Computed values

According to learned potential, on a structure that it relaxed and DFT didn't, the tetragonal Zr₂Rh₂Pb (110) surface in P4/mbm has an E_ads(N) from an ML potential on its own relaxed geometry without DFT relaxation of -1.41 eV.